First-principles data

| formula | symmetry | method | remark | result |
|---|---|---|---|---|
| Ca2PtSi3 | #69 | r2SCAN meta-GGA | - | mean interband ε2 from 800 to 2500 nm 20 |
| Ti3TaAl2C2 | #156 | r2SCAN meta-GGA | - | electrons per atom (filled shells, C 2p) 3.3; band centre from the Fermi level (filled shells, C 2p) -3.72 eV |
| Tl2InVBr6 | #2 | r²SCAN+U+rVV10 | - | distance to the next valence band of its spin 0.00 eV |
| K3TmBi2S6 | #12 | HSE06 hybrid DFT | 4f levels left out | calculated least direct gap 2.81 eV |
| ScPd6In8 | #148 | r2SCAN meta-GGA | - | electrons per atom (filled shells, Sc 3d) 1.6; band centre from the Fermi level (filled shells, Sc 3d) -2.82 eV; electrons per atom (filled shells, Pd 4d) 9.3; band centre from the Fermi level (filled shells, Pd 4d) -3.58 eV; electrons per atom (filled shells, In 5s) 1.1; band centre from the Fermi level (filled shells, In 5s) -6.15 eV |
| ScWB4 | #191 | r2SCAN meta-GGA | - | interband ε2 (0.5 eV) 32; interband ε2 (0.75 eV) 28; interband ε2 (1 eV) 23; interband ε2 (1.25 eV) 19; interband ε2 (1.5 eV) 19; interband ε2 (2 eV) 19 |
| La2NiGe3 | #69 | r2SCAN meta-GGA | - | nearest neighbours (Ni–Ge) 2.31 Å; nearest neighbours (La–Ge) 3.24 Å |
| Sr2Si2O5(OH)2·H2O | #43 | HSE06 hybrid DFT | - | calculated least direct gap 6.80 eV; calculated band gap with spin-orbit coupling 6.80 eV |
| Tl2MnSiSe4 | #121 | r²SCAN+rVV10 | - | distance to the next valence band of its spin 0.01 eV |
| C17H15N5O2 | #1 | r²SCAN+rVV10 | - | electron density of states mass 11 m_e; effective density of conduction states at 300 K 9.5e+20 per cm³; distance to the next conduction band 1.07 eV; hole density of states mass 23 m_e; effective density of valence states at 300 K 2.8e+21 per cm³; distance to the next valence band 0.24 eV |
| Cs2KAsO4 | P21/m | r2SCAN meta-GGA | - | gap slope with pressure 188 meV/GPa; calculated gap slope with log volume -5.33 eV; calculated least direct gap slope with log volume -5.55 eV; hydrostatic bulk modulus 28.4 GPa |
| Hf6O | #148 | r2SCAN meta-GGA | - | elastic constant (C15) -4.0 GPa |